Calculations on tetragonal AlInP2(100) [zincblende (110)] covered by body-centered tetragonal In(101) with r2SCAN+rVV10 with HSE06 band edges (remark: this method failed a lab check: a barrier's change between two metals on one substrate) yield a barrier height ΦBn of 1.27 eV and a barrier height ΦBp of 0.91 eV.
With DFT (r2SCAN), we obtain for HfO2 with a crystalline Nb3Pb metal gate, interfacial oxygen 4.5 nm⁻² (remark: a learned potential made the glass; this method failed its lab check) an effective work function of the metal on the dielectric of 4.140 eV.
Calculations on GaAs0.3125P0.5625Sb0.125/ZnSe on Ge(110) with HSE06 with spin–orbit coupling (remark: this method failed a lab check: barrier for electrons) yield an Ec(second layer) - Ec(first layer) of -0.155 eV.
Calculations on the In2O3(0001) (corundum type)/Pt(111) interface with r2SCAN+rVV10 with HSE06 band edges yield a barrier height ΦBn of 0.71 eV.
Calculations on Al2O3 with a largely disordered CaZr metal gate with DFT (r2SCAN) (remark: a learned potential made the glass; this method failed its lab check) yield an effective work function of the metal on the dielectric of 2.888 eV.
Calculations on a film of cubic InP(110) on chalcopyrite CuAlTe2(110) with r2SCAN+rVV10 with dielectric-dependent hybrid r2SCAN band edges yield an Ev(film) - Ev(substrate) of -0.49 eV.
With r2SCAN+rVV10, we obtain for R-3m RbLaS2(0001) on P31c Si3N4(10-10) a work of separation of 1.44 J/m^2, a minimum interfacial distance of 2.18 Å and a dipole-induced potential shift at the interface of -4.67 eV.
With r2SCAN+rVV10, we obtain for P63/mmc La(0001) on C2/c GdNbO4(22-1) (remark: this method failed a lab check: work of separation) a work of separation of 1.93 J/m^2.
Calculations on the AlAs0.0625P0.6875Sb0.25/Ge heterojunction on a (110) Si0.0625Ge0.9375 substrate with HSE06 with spin–orbit coupling (remark: this method failed a lab check: barrier for electrons) yield an Ec(second layer) - Ec(first layer) of 0.237 eV.
With r2SCAN+rVV10 with HSE06 band edges, we obtain for chalcopyrite AgAlTe2(101) covered by hexagonal LaCu2(0001) (remark: this method failed a lab check: a barrier's change between two metals on one substrate) a barrier height ΦBn of 0.71 eV and a barrier height ΦBp of 1.25 eV.
With DFT (r2SCAN), we obtain for a Ca contact on AlN(0001) an interface energy of 1.22 J/m^2.
With r2SCAN+rVV10 with HSE06 band edges, we obtain for a film of orthorhombic Ta3N5(110) on α-Cr2O3(01-12) an Ev(film) - Ev(substrate) of 1.05 eV and an Ec(film) - Ec(substrate) of -1.26 eV.